Simulation summary

Crystal & Symmetry & System & Theory & Remark & Result \\
\hline
α-quartz SiO2 & P3221 & N on O's site next to a vacancy of O, charge -1, atom: Si with 1 N at 1.62 Å, 2 O at 1.66 to 1.67 Å and 1 Si at 2.41 Å, 1.3 Å from the defect & HSE06 ΔSCF on r2SCAN geometries & such values missed their lab check; the frozen core may make Si's shifts 10 to 20% too large & Si 2p XPS chemical shift relative to the defect-free host -2.97 eV \\
ZrSi2-type hafnium disilicide & - & r²SCAN geometry, c < a < b setting & r2SCAN + spin-orbit coupling & - & Fermi velocity averaged over the Fermi surface 6.90 ×10⁵ m/s \\
LuPtGa & Pnma & r2SCAN structure, axes b < a < c & LAK + Boltzmann transport with a constant relaxation time & the same calculation in r2SCAN missed its lab check on Hall coefficients for a constant mean free path; a component's sign depends on the scattering that is assumed; so anisotropic that a polycrystal's value can lie far from the mean & 295 K ordinary Hall coeff. (low field, B along a, − for electrons, + for holes) 5.14 ×10⁻¹⁰ m³/C; ordinary Hall coefficient R_0 at 295 K in a weak field parallel to b (negative for electron-like carriers) 1.87 ×10⁻¹⁰ m³/C; ordinary weak-field Hall coefficient at 295 K with the field along the c axis (negative for electron-like carriers) 0.759 ×10⁻¹⁰ m³/C; direction-averaged initial slope dρ_H/dB of the ordinary Hall resistivity at 295 K (negative if electron-like) 2.59 ×10⁻¹⁰ m³/C \\
monoclinic HfO2 & P21/c & interstitial F next to interstitial H, charge -1, spin 1/2, about C1 symmetry, nucleus: Hf with 7 O at 2.08 to 2.27 Å and 1 H at 2.42 Å, with the most spin & r2SCAN on HSE06 geometries & this charge is never the stable one & Voronoi atomic spin population ρ 0.301 electrons \\
4H-SiC(0001), with one H on each top Si atom, after replacing 1.0 H per nm² by F & - & removal of one surface atom as SiF(g), A = 0.98 nm² per surface cell & r2SCAN+rVV10 & not checked against measurements; an upper bound; on the hexagonally stacked one of this polytype's two terraces & energy cost of removal at the easiest site found, with any ligands abstracted from the surface 9.71 eV \\
amorphous multicomponent oxide with In, Ga and Zn cations in a mole ratio of 1:1:4 & - & Zn atom (bonded to 5 O; 3.85 Å from the defect) at interstitial H (charge +1; as a hydroxyl; nearest metals Ga at 2.5 Å, Zn at 2.5 Å, Zn at 2.6 Å, Zn at 2.7 Å and In at 2.8 Å) & HSE06 on r2SCAN geometries & such values missed their lab check; a learned potential made the glass & electric quadrupole interaction constant C_Q(⁶⁷Zn) 29.8 MHz \\
In-Zn-O in the amorphous phase (In:Zn at. ratio 1:1) & - & In atom (bonded to 6 O; to 5 O without the defect; 2.67 Å from the defect) at interstitial H (charge -1; as a hydroxyl; nearest metals In at 2.6 Å, In at 2.6 Å, Zn at 2.7 Å, In at 2.7 Å and In at 2.9 Å) & r2SCAN & not checked against measurements; a learned potential made the glass; it may ionize in a larger cell; metals trap two of the electrons, and in HSE06 such forms are almost never as stable as charge +1; without the cell's charged background, about 0.2 eV higher per unit of positive charge; with the core hole its sign may differ & initial-state ΔBE(In 1s) vs. the In mean in the defect-free film 0.40 eV; initial-state ΔBE(In 1s) vs. the same atom without the defect 0.03 eV \\
clean Si(001)-2×1 & - & band of the wag of SiH2 bonded to two Ge (one mode per cell) at the reacting site after the step SiH2(g) → SiH2* (at neighbouring atoms of two dimers in one row (bare Ge and bare Ge)), 2.4 nm² cell & rev-vdW-DF2 & not checked against measurements; the product may have lower forms & out-of-plane IR intensity per cell 0.1 km/mol \\